Simulation summary

When Pb_Ge (next to 5 Ni and 4 Pt) in tetragonal PtNi3Ge2 (P4mm) (1 in 8) is calculated with DFT (PBEsol), the electronic density of states near the Fermi level (within about 0.4 eV) is 0.335 states/eV per atom.